O$_2$ adsorbed on fluorinated hexagonal La$_2$O$_3$(0001) with 15.0 F per nm², coverage 0.83 per nm², intact by r²SCAN+rVV10 (remark: one of several forms of this termination; the surface is metastable, as it has a lower form) → deformation energy of the surface 0.00 eV, deformation energy of the adsorbate 0.00 eV, interaction energy of the deformed adsorbate and surface -0.19 eV, nonlocal dispersion term of the adsorption energy -0.10 eV, zero-point energy change on adsorption 0.02 eV, highest harmonic wavenumber of the adsorbate 1623 cm-1
amorphous 10:1:1 indium-gallium-zinc oxide, In atom (with a share of the trapped electrons; neighbours O at 2.17, 2.30, 2.33 and 2.58 Å; nearest metal In at 3.02 Å; 1.56 Å from the defect) at an O vacancy holding one H (charge -1; as H on metal; the missing O was bonded to 2 In and 1 Ga; nearest metals In at 1.6 Å, In at 2.1 Å, Ga at 2.4 Å, Zn at 3.6 Å and In at 3.9 Å) by r²SCAN (remark: such values missed their lab check, which had only other elements; a learned potential made the glass; it may ionize in a larger cell; metals trap two of the electrons, and in HSE06 such forms are almost never as stable as charge +1; the sign means little, as η is near 1) → quadrupole coupling C_Q of ¹¹⁵In 214 MHz, field-gradient asymmetry η 0.99
adsorbate-free Rh(111), band of the O-C stretch of CH3 bonded to O (one mode per cell) at the reacting site before the step OMe* → O* + CH3* (earlier: OMe is adsorbed alone), 1.0 nm² cell by rev-vdW-DF2 → mean length of the stretching bonds 1.435 Å
ordered Hf$_{0.5}$Zr$_{0.5}$O$_2$ [Pc, monoclinic], W$_{\mathrm{Hf}}$–H$_{\mathrm{i}}$ complex, net spin 2 μB at charge +1 and 1 μB at charge 0, in a metastable form at charge +1 by DD-r²SCAN (remark: a lower electronic state was found; one vibration describes it poorly; from an extrapolated curve; such values missed their lab check) → Huang Rhys factor (charge 0, from the geometry of charge +1) 25
amorphous Ga2O3, 13 O atoms (those within 4 Å of the defect) at interstitial H (charge -1; as H on metal; nearest metals Ga at 1.5 Å, Ga at 2.6 Å, Ga at 2.6 Å, Ga at 2.7 Å and Ga at 3.4 Å) by r²SCAN (remark: not checked against measurements; a learned potential made the glass; usually not the lowest form at this charge; without the cell's charged background, about 0.2 eV higher per unit of positive charge) → mean initial-state O 1s binding-energy shift (relative to the same atoms without the defect) -0.09 eV
α-Al2O3 [R-3c], interstitial Ir, charge 0, spin 1/2, about C1 symmetry, nucleus: Al with 4 O at 1.76 to 2.01 Å and 1 Ir at 2.18 Å, 2.18 Å from the atom with the most spin by r²SCAN on HSE06 geometries (remark: this charge is never the stable one) → quadrupole coupling eQVzz/h of ²⁷Al -22.0 MHz, net spin on the atom (in its Voronoi cell) -0.018 electrons
am-InGaZnO$_4$, Zn atom (with a share of the trapped electrons; neighbours O at 2.03, 2.04 and 2.07 Å; nearest metal In at 2.64 Å; 5.49 Å from the defect) at interstitial H (charge -1; as a hydroxyl; nearest metals Ga at 2.6 Å, Ga at 2.7 Å, In at 2.9 Å, Ga at 3.0 Å and Ga at 3.4 Å) by r²SCAN ΔSCF (remark: not checked against measurements; a learned potential made the glass; metals trap two of the electrons, and in HSE06 such forms are almost never as stable as charge +1; includes a lasting rearrangement of the glass; without the cell's charged background, about 0.2 eV higher per unit of positive charge) → core-level Zn 2p binding-energy shift (relative to its element's mean in the defect-free film) 0.35 eV
reaction Ru(Me-amd)2(CO)2* → Ru(CH3NC(CH3)NCH2)(Me-amd)(CO)2* + H* on Ru(0001) precovered with 3.8 NH per nm², 1.59 nm² cell, Me-amd: N,N'-dimethylacetamidinate by r²SCAN+rVV10//rev-vdW-DF2 (remark: the same calculation in rev-vdW-DF2 missed its lab check on clean surfaces' barriers) → activation barrier from the adsorbed reactant 0.52 eV, energy of the transition state relative to the gas-phase reactant -3.94 eV
shorted thin-film capacitor of wurtzite-structured Al$_{0.67}$Sc$_{0.33}$N(0001) with Ti-terminated TiN(111) as top and bottom electrodes, 8 cation planes thick, ordered alloy with zigzag chains of the rarer cation, rock-salt TiN strained to fit the film, abrupt single-domain model, with 1 N removed and 1 O added for each outermost cation at its top interface, at the top electrode by PBEsol on r²SCAN+rVV10 geometries (remark: the same calculation in r2SCAN+rVV10 missed its lab check; the electrode is strained by up to 5.6%; a band edge is near the Fermi level in r2SCAN+rVV10, so carriers may spill into the film; includes any change in the interface's bonding) → change in the electron barrier on polarization switching (pointing away from the electrode minus toward it) 0.90 eV
surface reaction Pt(CH$_2$CHCH$_2$)$_2$_ads → Pt(CH$_2$CHCH$_2$)(CH$_2$CCH$_2$)_ads + H_ads on single-crystal Pt(111) by rev-vdW-DF2 (remark: this method puts whole depositions too far uphill) → reaction energy (each species adsorbed separately) 0.01 eV
RhCl(CO)$_2$* → Rh(CO)$_2$* + Cl* on a RhAl(110) slab (Al/Rh-terminated) with a preadsorbed Cl coverage of 5.9 nm⁻², 1.01 nm² cell by harmonic transition-state theory on rev-vdW-DF2 (remark: this method missed its lab check on clean surfaces' barriers; the saddle has no imaginary mode on a rigid slab; may be too fast, as any rise to the separated fragments isn't counted) → log10 of the reaction probability per collision from the gas (300 °C, if the layer doesn't block it) 0.0
elementary step cyclo[C(CH$_2$)CCCHCH(O)]* + O* -> cyclo[C(CH)CCCHCH(O)]* + OH* on the Ir(100) surface by harmonic transition-state theory on r²SCAN+rVV10//rev-vdW-DF2 (remark: the same calculation in rev-vdW-DF2 missed its lab check on barriers) → log10 of the forward rate constant in s⁻¹ (200 °C, per site at unit coverages) 1.2, log10 of the forward rate constant in s⁻¹ (300 °C, per site at unit coverages) 3.2, log10 of the forward rate constant in s⁻¹ (400 °C, per site at unit coverages) 4.6, log10 of the backward rate constant in s⁻¹ (300 °C, per site at unit coverages) 4.4
Mg_Hf at the 180° domain wall on (100) in polar orthorhombic HfO$_2$ (space group Pca2_1), with the tetragonal pattern reversed and the polar layers in register, charge -2, defect at (0, 0, 0) of the non-polar parent's cell, one defect per 51 Å² of wall by PBEsol on r²SCAN+rVV10 geometries (remark: not checked against measurements; uncorrected for its images' field, which can attract the wall) → binding energy to the wall (positive if they attract) 0.290 eV, size of its energy difference between the two domains 0.001 eV
the reaction NiCp(NO)* → Ni(NO)* + (Cp)* on Al/Ni-terminated NiAl(110) precovered with 3.0 (Cp) per nm², 1.64 nm² cell by harmonic transition-state theory on optB88-vdW//rev-vdW-DF2 (remark: the same calculation in rev-vdW-DF2 missed its lab check on clean surfaces' barriers; a lower path may have been missed; only an estimate, as no saddle converged; may be too fast, as any rise to the separated fragments isn't counted) → log10 of the forward rate constant in s⁻¹ (200 °C) -7.6, log10 of the forward rate constant in s⁻¹ (300 °C) -3.6, log10 of the forward rate constant in s⁻¹ (400 °C) -0.9, log10 of the reaction probability per collision from the gas (300 °C, if the layer doesn't block it) -5.0
dissociation of adsorbed SiH$_3$CH$_3$ into adsorbed SiH$_2$CH$_3$ and H on Br-covered, Si-terminated tetragonal MoSi$_2$(112) (6.5 Br nm⁻²), 1.24 nm² cell by harmonic transition-state theory on optB88-vdW//rev-vdW-DF2 (remark: the same calculation in rev-vdW-DF2 missed its lab check on clean surfaces' barriers; the layer has a lower arrangement that the search missed; the surface itself rearranges; the layer rearranges into a higher form than its reference, and a lower one may exist) → log10 of the reaction probability per collision from the gas (300 °C, if the layer doesn't block it) -12.1
surface reaction CH$_3$N(CH$_3$)CH$_2$CH(O)N(CH$_3$)CH$_3$_ads → CH$_3$N(CH$_3$)CH(O)CHN(CH$_3$)CH$_3$_ads + H_ads on single-crystal Co(0001) by harmonic transition-state theory on r²SCAN+rVV10//rev-vdW-DF2 (remark: the same calculation in rev-vdW-DF2 missed its lab check on barriers) → log10 of the forward rate constant in s⁻¹ (200 °C) -0.6, log10 of the forward rate constant in s⁻¹ (300 °C) 1.6, log10 of the forward rate constant in s⁻¹ (400 °C) 3.1, log10 of the backward rate constant in s⁻¹ (300 °C, per site at unit coverages) 4.3
Mo in place of one Ti atom 5.1 Å below the Si/Ti-terminated Ti5Si3(0001) surface by rev-vdW-DF2 → height of Mo above the clean surface's top atoms -5.11 Å, displacement of Mo from the lattice site 0.13 Å, distance from Mo to the nearest Si 2.57 Å, distance from Mo to the nearest Ti 3.05 Å, Bader charge of Mo -0.14 e, largest displacement of a host atom 0.07 Å
amorphous ternary oxide containing indium and zinc in a mole ratio of 1 to 2, O atom (of those within 4 Å) whose 1s level changes most at an O vacancy (charge 0) by r²SCAN with a full core hole (remark: such values missed their lab check; a learned potential made the glass; some sites may ionize in a larger cell; some sites aren't minima in HSE06; some sites include a lasting rearrangement of the glass) → scatter (1σ) of the shift of the centroid of the O K-edge absorption (over 26 sites) 0.14 eV, shift of the centroid of the O K-edge absorption (relative to the same atom without the defect, mean over the 8 sites where it's bonded to 2 In and 2 Zn) -0.02 eV, shift of the centroid of the O K-edge absorption (relative to the same atom without the defect, mean over the 3 sites where it's bonded to 1 In and 2 Zn) 0.08 eV, shift of the centroid of the O K-edge absorption (relative to the same atom without the defect, mean over the 9 sites where it's bonded to 1 In and 3 Zn) 0.00 eV
amorphous ternary oxide containing indium and zinc in a mole ratio of 1 to 5, In atom (bonded to 5 O at 2.10 to 2.21 Å), defect-free, quenched sample 4 by r²SCAN (remark: such values missed their lab check, which had only other elements; a learned potential made the glass) → quadrupole coupling C_Q of ¹¹⁵In 263 MHz, field-gradient asymmetry η 0.39
Si on W's site beside a vacancy of Se in free-standing monolayer 2H-WSe2 by rev-vdW-DF2 (remark: such values missed their lab check) → transition level above valence band (-1/-2) 2.02 eV, transition level below conduction band (-1/-2) -0.42 eV, transition level relative to the vacuum level (-1/-2) -3.29 eV
cubic C [Fd$\bar{3}$m, cubic], Al$_{\mathrm{C}}$–N$_{\mathrm{C}}$ complex, charge +1, spin 1/2, about Cs symmetry, nucleus: C with 3 C at 1.49 to 1.51 Å and 1 Al at 1.79 Å, with the most spin, mean of 2 alike by r²SCAN on HSE06 geometries (remark: probably depends on the cell's size; in a test radical the isotropic part was over 25% off the all-electron value) → isotropic ¹³C hyperfine coupling a 19.7 MHz, axial ¹³C hyperfine coupling b (A∥ = a + 2b) 16.4 MHz
pristine W(110) surface, reaction F* + H* → HF (ligand's removal by adsorbed hydrogen; following HF → F* + H*), 1.13 nm² cell by rev-vdW-DF2//r²SCAN+rVV10 (remark: not checked against measurements) → activation barrier 1.67 eV, reverse barrier (from the adsorbed products) 0.08 eV, overall barrier (largest rise from any state to a later one, desorption included) 1.89 eV
cubic ordered Mg$_{0.125}$Zn$_{0.875}$Se [F$\bar{4}$3m, cubic], Zr$_{\mathrm{Zn}}$ center, an ordered alloy, on the 4b site with 4 Se neighbours at a mean 2.47 Å by DD-RSH-CAM → distance from the Zr atom to its nearest neighbour, Se (charge +2) 2.54 Å, displacement of the Zr atom from the lattice site (charge +2) 0.04 Å, distance from the Zr atom to its nearest neighbour, Se (charge +1) 2.60 Å, displacement of the Zr atom from the lattice site (charge +1) 0.03 Å, distance from the Zr atom to its nearest neighbour, Se (charge 0) 2.65 Å, displacement of the Zr atom from the lattice site (charge 0) 0.00 Å
GaAs, W$_{\mathrm{Ga}}$ center, neutral, 1 unpaired electron by r²SCAN → displacement of W from the lattice site 0.00 Å
clean rutile SnO$_2$ (110) surface, ordered monolayer of the carboxylic acid C12H24O3 (R-COOH → RCOO* + H*, R = 11-hydroxyundecyl, H* on a surface anion), 4.66 molecules per nm², 2 per cell by rev-vdW-DF2 (remark: this kind of calculation missed its lab check; sensitive to the slab's thickness; such tilts were far too large; not every molecule is bonded to the surface; protons moved, so the layer isn't quite the equation's product) → mean tilt of the tails from the surface normal 39 degrees
(10$\bar{1}$0) face of GaN, capped with one F per top-layer Ga and one H per top-layer N, after adsorbing 6.1 HF per nm², 0.99 nm² cell by r²SCAN+rVV10 (remark: a rebuilt layer, which a real surface needn't reach) → mean Bader charge before the modification (surface Ga bonded to 1 F of the added atoms) 1.80 e, mean Bader charge after the modification (surface Ga bonded to 1 F of the added atoms) 1.90 e, mean length of the intact back bonds to N before the modification (surface Ga bonded to 1 F of the added atoms) 1.939 Å, mean length of the intact back bonds to N after the modification (surface Ga bonded to 1 F of the added atoms) 2.002 Å
NiSi [Pnma], Br migration by the interstitial mechanism, at rest Br takes a site of Si and pushes that atom out, in the fastest direction, along [010], under 1 bar each of HBr and H2, as if the solution stayed dilute and no compound formed by r²SCAN+rVV10 + harmonic transition-state theory on rescaled r²SCAN geometries and vibrations (remark: not checked against measurements; the small cell strains the interstitial, raising its energy; the small cell strains the saddle, raising its energy; one saddle of the network is mostly a move of host atoms, with an assumed prefactor; reaching this path from the most stable site may cost more) → log10 of the permeability in atoms/(m s) (100 °C) -90.4, log10 of the permeability in atoms/(m s) (400 °C) -42.7, log10 of the permeability in atoms/(m s) (800 °C) -20.5
amorphous 1:2:1 indium-gallium-zinc oxide, Ga atom (neighbours O at 1.89, 1.95, 1.99 and 2.00 Å; H at 1.61 Å; nearest metal Zn at 3.04 Å; 1.61 Å from the defect) at interstitial H (charge -1; as H on metal; nearest metals Ga at 1.6 Å, Ga at 2.7 Å, Zn at 2.7 Å, Zn at 3.0 Å and Zn at 3.3 Å) by r²SCAN ΔSCF (remark: not checked against measurements; a learned potential made the glass; usually not the lowest form at this charge; without the cell's charged background, about 0.2 eV higher per unit of positive charge) → core-level Ga 2p binding-energy shift (relative to its element's mean in the defect-free film) -0.74 eV
alpha-AlF3 [R-3c], C on F's site by r²SCAN (remark: the spin is unsure) → unpaired electrons (charge +5) 0.0
cubic Y$_2$O$_3$ [Ia$\bar{3}$, cubic], F$_{\mathrm{O}}$–V$_{\mathrm{O}}$ complex, charge 0, spin 1/2, about C1 symmetry, nucleus: Y with 6 O at 2.26 to 2.34 Å, 3.75 Å from the atom with the most spin by r²SCAN on HSE06 geometries → net spin on the atom (in its Voronoi cell) 0.081 electrons
O vacancy with added H and F near the interface of orthorhombic Hf0.5Zr0.5O2(100) on amorphous SiO2, 0.7 Å into the orthorhombic Hf0.5Zr0.5O2 from interface 1 by HSE (remark: one site in one model) → net spin moment (charge state -1) 1 μB, largest Hirshfeld spin of one atom, on Zr (charge state -1) 0.48 μB
decomposition of chemisorbed or physisorbed CH$_3$CHCHC to surface-bound CH$_3$CCHC and H on Al/Ru-terminated RuAl(110) by rev-vdW-DF2 (remark: this method missed its lab check) → activation barrier from the adsorbed reactant 0.66 eV